We ran r2SCAN on hexagonal Hf$_4$AuInC$_2$ (P$\bar{6}$m2) and found that its mean Bader basin volume (Hf) is 13.6 Å³, its mean Bader basin volume (Au) is 25.8 Å³, its mean Bader basin volume (In) is 27.4 Å³ and its mean Bader basin volume (C) is 14.1 Å³.
We ran r2SCAN on tetragonal Rh$_2$Zn$_2$Ge (P4/mbm) and found that its mean Bader basin volume (Rh) is 17.4 Å³, its mean Bader basin volume (Zn) is 12.6 Å³ and its mean Bader basin volume (Ge) is 15.1 Å³.
We ran r2SCAN on GaCrV3Se8 (R3m) and found that its mean Bader basin volume (Ga) is 14.9 Å³, its mean Bader basin volume (Cr) is 10.6 Å³, its mean Bader basin volume (V) is 10.4 Å³ and its mean Bader basin volume (Se) is 27.6 Å³.
We ran r2SCAN on Tl3ThF7 (Cm) and found that its mean Bader basin volume (Tl) is 30.7 Å³, its mean Bader basin volume (Th) is 18.0 Å³ and its mean Bader basin volume (F) is 16.3 Å³.
When rhombohedral LaAu$_4$Zn$_2$Al (R$\bar{3}$m) is calculated with r2SCAN, the mean Bader basin volume (La) is 21.9 Å³, the mean Bader basin volume (Au) is 24.4 Å³, the mean Bader basin volume (Zn) is 13.7 Å³ and the mean Bader basin volume (Al) is 6.7 Å³.
When BaSr4In2 (R-3m) is calculated with r2SCAN, the mean Bader basin volume (Ba) is 35.3 Å³, the mean Bader basin volume (Sr) is 27.1 Å³ and the mean Bader basin volume (In) is 74.0 Å³.
We ran r2SCAN on tsumgallite (GaO(OH)) and found that its mean Bader basin volume (Ga) is 7.0 Å³, its mean Bader basin volume (O) is 12.2 Å³ and its mean Bader basin volume (H) is 1.4 Å³.
When DyCu2In (Fm-3m) is calculated with r2SCAN, the mean Bader basin volume (Dy) is 15.9 Å³, the mean Bader basin volume (Cu) is 16.9 Å³ and the mean Bader basin volume (In) is 21.1 Å³.
We ran r2SCAN on rhombohedral Ca$_2$Pd$_3$P (R$\bar{3}$m) and found that its mean Bader basin volume (Ca) is 13.1 Å³, its mean Bader basin volume (Pd) is 20.6 Å³ and its mean Bader basin volume (P) is 19.4 Å³.
We ran r2SCAN on orthorhombic LaMgIrZn$_2$ (Imm2) and found that its mean Bader basin volume (La) is 21.9 Å³, its mean Bader basin volume (Mg) is 6.7 Å³, its mean Bader basin volume (Ir) is 28.4 Å³ and its mean Bader basin volume (Zn) is 21.9 Å³.
We ran r2SCAN+rVV10 on monoclinic NH$_4$C$_2$HO$_4$ (P2$_1$/c) and found that its mean Bader basin volume (C) is 5.1 Å³, its mean Bader basin volume (H) is 2.3 Å³, its mean Bader basin volume (O) is 16.5 Å³ and its mean Bader basin volume (N) is 15.5 Å³.
When tetragonal ZnGa$_2$S$_4$ (P$\bar{4}$2m) is calculated with r2SCAN, the mean Bader basin volume (Zn) is 13.1 Å³, the mean Bader basin volume (Ga) is 12.5 Å³ and the mean Bader basin volume (S) is 26.8 Å³.
When trigonal Ba$_3$Bi$_2$InO$_9$ (P$\bar{3}$m1) is calculated with r2SCAN, the mean Bader basin volume (Ba) is 23.5 Å³, the mean Bader basin volume (Bi) is 12.9 Å³, the mean Bader basin volume (In) is 11.1 Å³ and the mean Bader basin volume (O) is 14.2 Å³.
When monoclinic Sr$_6$Pd$_2$O (P2$_1$/c) is calculated with r2SCAN, the mean Bader basin volume (Sr) is 26.2 Å³, the mean Bader basin volume (Pd) is 56.5 Å³ and the mean Bader basin volume (O) is 18.5 Å³.
We ran r2SCAN on cubic MoFe$_4$Ni (F$\bar{4}$3m) and found that its mean Bader basin volume (Mo) is 15.0 Å³, its mean Bader basin volume (Fe) is 11.2 Å³ and its mean Bader basin volume (Ni) is 12.7 Å³.
When UCl3·7H2O (No. 2) is calculated with r2SCAN+rVV10, the mean Bader basin volume (U) is 18.6 Å³, the mean Bader basin volume (O) is 16.9 Å³, the mean Bader basin volume (H) is 2.1 Å³ and the mean Bader basin volume (Cl) is 31.8 Å³.
We ran r2SCAN on tetragonal Ru$_2$HfIn (P4/mmm) and found that its mean Bader basin volume (Ru) is 19.3 Å³, its mean Bader basin volume (Hf) is 12.5 Å³ and its mean Bader basin volume (In) is 15.5 Å³.
When Ag2MgF4 (Cmmm) is calculated with r2SCAN, the mean Bader basin volume (Ag) is 18.0 Å³, the mean Bader basin volume (Mg) is 4.4 Å³ and the mean Bader basin volume (F) is 12.7 Å³.
We ran r2SCAN on cubic Cu$_2$AgIn (Fm$\bar{3}$m) and found that its mean Bader basin volume (Cu) is 13.3 Å³, its mean Bader basin volume (Ag) is 17.2 Å³ and its mean Bader basin volume (In) is 17.3 Å³.
When orthorhombic C$_2$H$_6$N$_2$O (P2$_1$2$_1$2$_1$) is calculated with r2SCAN+rVV10, the mean Bader basin volume (C) is 6.6 Å³, the mean Bader basin volume (H) is 4.6 Å³, the mean Bader basin volume (O) is 16.2 Å³ and the mean Bader basin volume (N) is 15.8 Å³.
When monoclinic MnNi$_4$Cu$_3$ (P2/c) is calculated with r2SCAN, the mean Bader basin volume (Mn) is 10.4 Å³, the mean Bader basin volume (Ni) is 11.3 Å³ and the mean Bader basin volume (Cu) is 11.3 Å³.
We ran r2SCAN on tetragonal BaAg$_2$GaSn (P4/nmm) and found that its mean Bader basin volume (Ba) is 27.2 Å³, its mean Bader basin volume (Ag) is 24.5 Å³, its mean Bader basin volume (Ga) is 20.9 Å³ and its mean Bader basin volume (Sn) is 28.2 Å³.
We ran r2SCAN on tetragonal Pd$_6$CuGa (P4/mmm) and found that its mean Bader basin volume (Pd) is 15.3 Å³, its mean Bader basin volume (Cu) is 11.4 Å³ and its mean Bader basin volume (Ga) is 11.7 Å³.
We ran r2SCAN+rVV10 on CaBi2S4 (Cmcm) and found that its mean Bader basin volume (Ca) is 14.2 Å³, its mean Bader basin volume (Bi) is 21.4 Å³ and its mean Bader basin volume (S) is 29.3 Å³.